DFT results

Nb7Au in P4/mmm, at 16 GPa by MACE-MPA-0 (machine-learned potential) → lowest Γ-point phonon frequency excluding acoustic modes (imaginary reported as negative) 114.1 cm-1
TiSn2C3 in P63mc by PET-MAD-S 1.6+D3(BJ) (machine-learned potential) → lowest Γ-point phonon frequency excluding acoustic modes (imaginary reported as negative) 48.97 cm-1, lattice thermal conductivity (κxx + κyy + κzz)/3 at 300 K 71.40 W m⁻¹ K⁻¹, phonon thermal conductivity perpendicular to the c-axis at 300 K 87.42 W m⁻¹ K⁻¹, c-axis phonon thermal conductivity κph at T = 300 K 39.34 W m⁻¹ K⁻¹, isotopically pure lattice thermal conductivity κ_pure at 300 K, averaged over x, y and z 98.54 W m⁻¹ K⁻¹
Pt2CoAl3 in P4/mmm, +0.75% uniaxial strain along [110] by HISS → lowest Γ-point phonon frequency excluding acoustic modes (imaginary reported as negative) 52.23 cm-1
Ta2CrCu in Fm-3m by MACE-MPA-0 (machine-learned potential) → lowest Γ-point phonon frequency excluding acoustic modes (imaginary reported as negative) 155.6 cm-1
InAl3Ga3P4Sb3 in Cm by DFT-PBEsol → lowest Γ-point phonon frequency excluding acoustic modes (imaginary reported as negative) 28.65 cm-1
Rb4NaH5 in R-3m by DFT-PBEsol → lowest Γ-point phonon frequency excluding acoustic modes (imaginary reported as negative) 34.70 cm-1, average high-frequency dielectric constant 3.072, long-wavelength refractive index n∞ averaged over polarisation directions 1.753, birefringence n∥ − n⊥ relative to the optic axis 0.001
Ba2IrCu in R3m by DFT (r2SCAN) → lowest Γ-point phonon frequency excluding acoustic modes (imaginary reported as negative) 55.69 cm-1
AlSeCl7 in P1 by MACE-MPA-0+D3(BJ) (machine-learned potential) → lowest Γ-point phonon frequency excluding acoustic modes (imaginary reported as negative) 23.46 cm-1
MnFeZn2 in Fm-3m by hybrid DFT (HSE06) → lowest Γ-point phonon frequency excluding acoustic modes (imaginary reported as negative) 158.4 cm-1
orthorhombic AgCNS, -3% biaxial strain in the (001) plane by DFT-PBEsol → lowest Γ-point phonon frequency excluding acoustic modes (imaginary reported as negative) 16.54 cm-1, average high-frequency dielectric constant 4.222, long-wavelength refractive index n∞ averaged over polarisation directions 2.055
KLi2SbS4 in I-42m, +3% shear strain between [110] and [001] by DFT (r2SCAN) → lowest Γ-point phonon frequency excluding acoustic modes (imaginary reported as negative) 89.30 cm-1, average high-frequency dielectric constant 4.121, long-wavelength refractive index n∞ averaged over polarisation directions 2.030
WPd2Ag in P4/mmm by DFT-PBEsol → lowest Γ-point phonon frequency excluding acoustic modes (imaginary reported as negative) 93.86 cm-1
ordered Ta0.5Nb1.5CSb in P3m1 by DFT-PBEsol → lowest Γ-point phonon frequency excluding acoustic modes (imaginary reported as negative) 77.28 cm-1
ordered PtSe1.5Te0.5 in P3m1, -1% uniaxial strain along [1-100] by rVV10 → lowest Γ-point phonon frequency excluding acoustic modes (imaginary reported as negative) 32.72 cm-1
RhCuAl in P-3m1 by DFT-PBEsol → lowest Γ-point phonon frequency excluding acoustic modes (imaginary reported as negative) 128.0 cm-1
Hf4RhCd in P4/mmm by PET-MAD-S 1.6 (machine-learned potential) → lowest Γ-point phonon frequency excluding acoustic modes (imaginary reported as negative) 59.78 cm-1
ZnLaLuSiO6 in R3 by BEEF-vdW → lowest Γ-point phonon frequency excluding acoustic modes (imaginary reported as negative) 121.1 cm-1
LiZrRhSn in F-43m by BEEF-vdW → lowest Γ-point phonon frequency excluding acoustic modes (imaginary reported as negative) 164.7 cm-1
NaMg2AlS4 in I-42m by hybrid DFT (HSE06) → lowest Γ-point phonon frequency excluding acoustic modes (imaginary reported as negative) 115.2 cm-1
fluorite-type cobalt disilicide in Fm-3m by PET-OMat-S (machine-learned potential) → lowest Γ-point phonon frequency excluding acoustic modes (imaginary reported as negative) 319.7 cm-1
NbPtS3Se in P3m1 by GFN1-xTB (tight binding) (remark: doubtful: it relaxed to a cell whose proportions differ from the given one's by over 8%) → lowest Γ-point phonon frequency excluding acoustic modes (imaginary reported as negative) -134.2 cm-1
V5Mo in P-3m1, +2.4% biaxial strain in the (0001) plane, other dimensions held by DFT (r2SCAN) → lowest Γ-point phonon frequency excluding acoustic modes (imaginary reported as negative) 166.8 cm-1
YCoAl2 in Cmcm, on the lattice of YCoIn2 by hybrid DFT (HSE06) → lowest Γ-point phonon frequency excluding acoustic modes (imaginary reported as negative) 85.28 cm-1
Li2TiN2 in P-3m1, -1.2% uniaxial strain along [1-100] by LDA+U → lowest Γ-point phonon frequency excluding acoustic modes (imaginary reported as negative) 215.0 cm-1, average high-frequency dielectric constant 8.569, long-wavelength refractive index n∞ averaged over polarisation directions 2.927